According to r²SCAN, mercury incorporated on the hafnium sublattice (Hg<sub>Hf</sub>) in monoclinic hafnia (#14) (μ<sub>tot</sub>(q = -3) = 1 μB, μ<sub>tot</sub>(q = -4) = 0 μB, q = -4 in a metastable atomic configuration) (remark: one charge is never the lowest (negative U); from an extrapolated curve; such values missed their lab check) has a relaxation energy (charge -4, from the geometry of charge -3) of 1.55 eV.